At the DFT (PBEsol) level, CeNiAl [P-62m] shows a volume of 17.8 Å³ per atom.
At the PET-OMAD-S+D3(BJ) (machine-learned potential) level, 3R-indium monoselenide shows a volume of 27.3 Å³ per atom.
At the DFT (PBEsol) level, Rh2Pd3 [R-3m] (at 6 GPa) shows a volume of 13.8 Å³ per atom.
According to OFR2, CrFe3Se4 [P-43m] (remark: doubtful) has a volume of 20.9 Å³ per atom.